DFT results

Task: estimate the DFT-PBEsol result for NbW3S8 (Imm2).
Answer: DOS within ~0.4 eV of EF 0.230 states/eV per atom